Simulation summary

With PBEsol, we obtain for Cr diffusion along the Σ5 (310)[001] symmetric tilt grain boundary in fcc Au (remark: the same calculation in r2SCAN missed its lab check; may depend on the cell's width; metastable, as the host can rebuild around the defect) an energy difference between the Cr interstitial or interstitialcy and the most stable state of Cr there of 0.85 eV.